Computed values

Formula & Space group & Method & Result \\
\hline
PtIr3Y2Ge4 & P-4m2, tetragonal & r²SCAN & states at the Fermi level 0.34 per eV per atom \\
cubic MnCsCl3 & - & r²SCAN+U+rVV10 & field gradient Vzz (Cs) 0.00 ×10²¹ V/m²; field gradient Vzz (Mn) 0.00 ×10²¹ V/m²; field gradient Vzz (Cl) 10.4 ×10²¹ V/m²; field gradient's asymmetry (Cl) 0.00; quadrupole coupling size (Cl) 20.6 MHz; highest NQR line (Cl) 10.3 MHz \\
Sc4PdAl3 & P4/mmm & r²SCAN & colour CIELAB (L*) 80; colour CIELAB (a*) 0.00; colour CIELAB (b*) 5; colour CIELAB (C*) 5 \\
Mn5SbP6O24 & P1, triclinic & r²SCAN+U & bulk over shear modulus 2.76; longitudinal sound speed 7.34 km/s; transverse sound speed 3.63 km/s; mean sound speed 4.07 km/s; Debye temperature 523 K; minimum lattice thermal conductivity 1.5 W/(m K) \\
VAlO3 & Pnma, orthorhombic & r²SCAN+U & hole mass (along a) 4.0 m_e; hole mass (along b) 4.7 m_e; hole mass (along c) 8.6 m_e \\
PtPd2Sc4 & R-3m, rhombohedral & r²SCAN & unscreened plasma energy of free electrons 3.40 eV; least unscreened plasma energy over polarisations 3.26 eV; lowest plasmon 11.34 eV; plasmonic quality −ε1/ε2 at 633 nm 0.38; sunlight absorbed by an opaque piece 44 %; daylight through a 10 nm film 43 % \\
Ba2Mg4InGe3 & P-4m2 & r²SCAN & wavelength (dip in reflectance) 650 nm; reflectance (dip in reflectance) 38 % \\
ThAsS & P4/nmm, tetragonal & r²SCAN & states at the Fermi level 0.34 per eV per atom \\